When Ga7BIn4P8As4 (space group Fmm2, No. 42) is calculated with DFT-r2SCAN, the mean nearest-neighbour (NN) distance of boron for a coordination number of 4 is 2.113 Å.

When Ga4AlBAs4Sb2 (space group Cm, No. 8) is calculated with DFT-HSE06, the mean nearest-neighbour (NN) distance of boron for a coordination number of 4 is 2.220 Å and the mean nearest-neighbour (NN) distance of aluminum for a coordination number of 4 is 2.516 Å.